| crystal | space group | theory | shear modulus (Hill average) [GPa] | Young's modulus (Hill average) [GPa] | elastic constant C11 [GPa] | elastic constant C12 [GPa] | elastic constant C13 [GPa] | elastic constant C33 [GPa] |
|---|---|---|---|---|---|---|---|---|
| In2GaP2As | P3m1 | PET-MAD-S 1.6 (machine-learned potential) | 32.82 | 84.02 | 113.3 | 41.51 | 34.37 | 126.0 |